DFT (PBEsol) run on BiCs4Na4Sb3Tl4 (R3m) finished: hole conductivity effective mass (directional harmonic mean) = 0.382 m_0, ΔH_mix relative to CsNaTlBi (R3m) and CsNaTlSb (R3m) = 0.312 meV atom⁻¹
optB88-vdW run on KLiTe (P4/nmm) (remark: doubtful) finished: hole conductivity effective mass (directional harmonic mean) = 0.548 m_0
DFT (PBEsol) run on SrCaCdP2 (Cmc21) finished: hole conductivity effective mass (directional harmonic mean) = 0.311 m_0, G_Hill = 32.98 GPa, Young's modulus (Voigt–Reuss–Hill average) = 81.27 GPa, highest Γ-point phonon frequency of the simulation cell = 283.3 cm⁻¹, νH = 0.232, longitudinal sound speed in the polycrystalline material = 4.774 km/s
DFT (PBEsol) run on CaZnSe2 (Cmmm) finished: hole conductivity effective mass (directional harmonic mean) = 0.946 m_0, highest Γ-point phonon frequency of the simulation cell = 246.8 cm⁻¹
DFT (PBEsol) run on Ge5O24SiZn12 (P1) (remark: doubtful) finished: hole conductivity effective mass (directional harmonic mean) = 3.282 m_0
r²SCAN+rVV10 run on Cl5Cs2Ni (I4mm) finished: hole conductivity effective mass (directional harmonic mean) = 1.663 m_0, maximum local spin moment = 0.851 μ_B
OFR2 run on AuK3O2Rb2Te (P-4m2) (remark: doubtful) finished: hole conductivity effective mass (directional harmonic mean) = 1.946 m_0
TASK run on CoCu2IrS4 (Pm) (remark: doubtful) finished: hole conductivity effective mass (directional harmonic mean) = 1.328 m_0
DFT (r2SCAN) run on K2Ba2Hg2BiSb (P-4m2) finished: hole conductivity effective mass (directional harmonic mean) = 0.327 m_0, ΔH_mix relative to KBaHgBi (F-43m) and KBaHgSb (F-43m) = 0.125 meV atom⁻¹
r²SCAN+D3(BJ) run on HfO10Se2TiZr2 (Cm) (remark: doubtful) finished: hole conductivity effective mass (directional harmonic mean) = 0.542 m_0
DFT (r2SCAN) run on Ge3PbSSeTe2 (Cm) (remark: doubtful) finished: hole conductivity effective mass (directional harmonic mean) = 0.582 m_0
DFT (PBEsol) run on BaScCuSe3 (P21/m) (remark: doubtful: the gap is so narrow that the bands may be inverted) finished: hole conductivity effective mass (directional harmonic mean) = 0.573 m_0
DFT (PBEsol) run on CdHf2MgO10Ti2 (Cm) (remark: doubtful) finished: hole conductivity effective mass (directional harmonic mean) = 5.108 m_0
DFT (r2SCAN) run on ordered Ba0.75Ca0.25Se (Cmmm) finished: hole conductivity effective mass (directional harmonic mean) = 0.499 m_0
r²SCAN+rVV10+SOC run on Hf2S10SnTi2 (C2/m) finished: hole conductivity effective mass (directional harmonic mean) = 0.734 m_0
DFT (PBEsol) run on Br6Cs2Th (Fm-3m) (remark: doubtful) finished: hole conductivity effective mass (directional harmonic mean) = 1.484 m_0
DFT (PBEsol) run on Li4SSe5Si2 (Cm) finished: hole conductivity effective mass (directional harmonic mean) = 1.031 m_0, G_Hill = 12.40 GPa, Young's modulus (Voigt–Reuss–Hill average) = 33.06 GPa, highest Γ-point phonon frequency of the simulation cell = 469.0 cm⁻¹, ΔH_mix relative to Li2SiS3 (Cmc21) and Li2SiSe3 (Cmc21) = 5.043 meV atom⁻¹, νH = 0.333
DFT (r2SCAN) run on TlCdInBr6 (P312) finished: hole conductivity effective mass (directional harmonic mean) = 0.760 m_0
r²SCAN+D3(BJ) run on InSb3S6 (Cmc21) (remark: doubtful) finished: hole conductivity effective mass (directional harmonic mean) = 1.164 m_0
DFT (PBEsol) run on Cs2AsP2 (C2/m) finished: hole conductivity effective mass (directional harmonic mean) = 0.642 m_0, highest Γ-point phonon frequency of the simulation cell = 493.4 cm⁻¹
LDA (VWN) run on ordered GaTe0.5Se0.5 (Pnma), freestanding sheet, 2 layers thick finished: hole conductivity effective mass (directional harmonic mean) = 1.904 m_0
TM run on Ca2F12In2LiNa (P3) (remark: doubtful) finished: hole conductivity effective mass (directional harmonic mean) = 6.086 m_0
EV93 run on BiGaO3 (Pmc2_1) (remark: doubtful) finished: hole conductivity effective mass (directional harmonic mean) = 1.211 m_0
DFT (r2SCAN) run on FrCdP (P4/nmm) finished: hole conductivity effective mass (directional harmonic mean) = 0.568 m_0